Simulation summary

formula  system  method  shortest Cl-Ni distance [Å]  Bader charge of the Cl solute [e]  expansion normal to the boundary, relative to the clean one [Å]
Cl_Si substitutional defect at the (011) twin boundary of MnP-type NiSi  1.51 solute atoms per nm²  r²SCAN  2.25  -0.58  0.07
substitutional Cl on the Al site at the Σ5(210)[001] symmetric tilt grain boundary of CsCl-type NiAl  1.36 solute atoms per nm²  r²SCAN  2.23  -0.62  0.05